gas-phase dissociation CuCp(OH2) → CuCp + H2O / ωB97M-V//ωB97X-D3(BJ) (remark: not checked against measurements) / D_0 0.83 eV
gas-phase dissociation GeMe3(OH) → GeMe3 + OH / PBE0-D3(BJ)//ωB97X-D3(BJ) (remark: not checked against measurements) / D_0 4.40 eV